formula  space group  method  remark  result
CuMg(OH)4 (100)  #2  r²SCAN+U+rVV10  -  surface energy 0.50 J/m²
AgMnPd14S16  C2  r2SCAN meta-GGA  the magnetic order is undecided  net moment 0.00 μB per atom
KTlTa2Te2O12 (101)  #44  r2SCAN meta-GGA  may be polar  surface energy 1.15 J/m²
RbVF4  #189  r²SCAN+U, with faces that a learned potential relaxed and DFT didn't  -  formation energy of a 5 nm particle, from slabs that a learned potential relaxed and DFT didn't -3.143 eV per atom